With LDA, we obtain for InAl5PSb5 (P3m1, no. 156) a calculated band gap of 0.0 eV.
Calculations on BaFeSeO6 (P312) with PET-OMat-S+D3(BJ) (machine-learned potential) yield a shear modulus (Hill average) of 35.22 GPa, a Young's modulus (Hill average) of 94.05 GPa, an elastic constant C11 of 171.7 GPa, an elastic constant C12 of 95.90 GPa, an elastic constant C13 of 51.27 GPa and an elastic constant C33 of 135.7 GPa.
Calculations on BaSiF6 (Fm-3m, no. 225) with PBEsol yield a shear modulus (Hill average) of 17.23 GPa, a Young's modulus (Hill average) of 46.25 GPa, an elastic constant C11 of 122.0 GPa, an elastic constant C12 of 12.21 GPa and an elastic constant C44 of 5.80 GPa.
Calculations on CaNb2S6 (C2/m) (-2% uniaxial strain along [100]) with N12-SX yield a calculated smallest direct gap of 1.953 eV.